Simulation summary

Hf3GeO8 (space group Cmmm, No. 65), at 3 GPa by PBEsol -> mean electron effective mass 0.74 m_e
SnGeO4 (space group P-421m, No. 113) by PBEsol (remark: doubtful: it includes the strain energy of another functional's geometry) -> energy relative to the Cmmm order -8.737 meV/atom
TaTi3Si3Ge (space group Pmm2, No. 25) by AM05 -> density of states within about 0.2 eV of the Fermi level 0.598 states/eV per atom
CdSnPBi (space group R3m) by PBE+D3(BJ) -> theoretical band gap 0.00 eV
YScInN3 (space group P3m1, No. 156) by PBE -> lowest optical phonon at the zone centre (negative if imaginary) 97.77 cm⁻¹
Cs2Co3O4 (space group C2/c, No. 15) by PBE+U -> largest spin moment on one atom 2.630 μB
InAlB2N4 (space group R3m) by PBE -> mean electron effective mass 0.37 m_e
Ba3ZrTi2Se9 (space group P4mm, No. 99), -2.4% biaxial strain in the (100) plane by PBEsol -> volume 25.3 Å³/atom
cubic LaAlO3 (space group Pm-3m) by HSE06 -> theoretical smallest direct gap 5.062 eV; vs measured: LaAlO3 (perovskite, R-3c): band gap = 5.6 eV
YGaAl2N4 (space group Pm, No. 6) by HSEsol -> theoretical band gap 3.33 eV
TiSi2C3 (space group P63mc, No. 186) by PET-MAD-S 1.6 (machine-learned potential) -> shear modulus (Hill average) 121.9 GPa, Young's modulus (Hill average) 301.4 GPa, elastic constant C11 401.2 GPa, elastic constant C12 104.6 GPa, elastic constant C13 66.47 GPa, elastic constant C33 434.9 GPa
Zn5C2Te (space group P-62m), -3% biaxial strain in the (0001) plane by PBE+D3 -> energy relative to the unstrained cell 16.74 meV/atom, mean in-plane stress, positive in tension -5.670 GPa
beta-Si3N4, +1% biaxial strain in the (0001) plane by PBE (remark: doubtful) -> energy relative to the unstrained cell 3.433 meV/atom
BaCrSb2 (space group I4/mmm), -0.75% uniaxial strain along [001] by PBE -> net magnetic moment 0.00 μB/atom
Hf2Zr2SnS10 (space group P-3m1), +1.5% biaxial strain in the (0001) plane by PBE+D3(BJ) -> lattice constant a 3.682 Å, lattice constant c 28.52 Å, density 4.854 g/cm³, mean distance to the nearest neighbour 2.566 Å, shortest distance from Hf to its first shell of neighbours 2.558 Å, longest distance from Hf to its first shell of neighbours 2.558 Å
Pt2Si (space group I4/mmm, No. 139), +1% biaxial strain in the (001) plane, other dimensions held by PBEsol -> theoretical band gap 0.00 eV
SnGeSi2O8 (space group Pm, No. 6), at 5 GPa by PBE -> hole mass (harmonic mean over directions) 1.438 m_e
BaSn2 (space group P-3m1, No. 164) by PBEsol -> lowest optical phonon at the zone centre (negative if imaginary) 89.65 cm⁻¹
Ta2CP (space group P63/mmc, No. 194) by r²SCAN -> density 12.44 g/cm³, mean distance to the nearest neighbour 2.307 Å, lattice constant a 3.300 Å, lattice constant c 11.47 Å, mean distance from the Ta site to its 3 nearest neighbours 2.218 Å
ZrNb2V3N6 (space group P3m1, No. 156), -1% uniaxial strain along [0001] by PBE -> theoretical band gap 0.00 eV
Zn2SeTe (space group P3m1, No. 156) by PW91 -> formation energy -0.57 eV/atom
AlBN2 (space group P-6m2, No. 187) by LDA -> volume 10.4 Å³/atom
W3MoS8 (space group Pmm2, No. 25), -2.4% biaxial strain in the (010) plane by CHGNet 0.3.0+D3(BJ) (machine-learned potential) -> energy relative to the unstrained cell 14.65 meV/atom, mean in-plane stress, positive in tension -5.459 GPa
Co5Pd (space group P-3m1), -2.4% uniaxial strain along [1-100] by PBEsol -> mean transverse strain 0.752 %
Sr2HfSnO6 (space group Fm-3m, No. 225), at 6 GPa by PBE -> mean electron effective mass 0.35 m_e
VTiGe2 (space group Cmmm, No. 65) by PET-OMAD-S (machine-learned potential) -> lowest optical phonon at the zone centre (negative if imaginary) -61.68 cm⁻¹
Ba2TiOF6 (space group Cc, No. 9), +1.5% uniaxial strain along [010] by PBEsol -> energy relative to the unstrained cell 0.609 meV/atom, uniaxial stress, positive in tension 0.875 GPa
ScIr2 (space group Fd-3m, No. 227), on the lattice of ScNi2 by PBE+rVV10L -> density of states within about 0.2 eV of the Fermi level 0.533 states/eV per atom
CuInSe2 (space group R3m, No. 160), -2.25% biaxial strain in the (10-10) plane by r2SCAN+D3(BJ) -> density of states within about 0.2 eV of the Fermi level 0.096 states/eV per atom
SnGeSe2, two-dimensional (2D) nanosheet, +1.5% biaxial strain in its plane by rev-vdW-DF2 -> mean distance to the nearest neighbour 2.629 Å, height between the outermost atoms 8.379 Å, shortest distance from Sn to its first shell of neighbours 2.749 Å, longest distance from Sn to its first shell of neighbours 2.818 Å
K2WAgBr6 (space group Fm-3m, No. 225), at 4 GPa by vdW-DF-C09 -> density of states within about 0.2 eV of the Fermi level 1.029 states/eV per atom
GeBiSbSe4 (space group I-4m2, No. 119), at 1.5 GPa by LDA -> volume 25.2 Å³/atom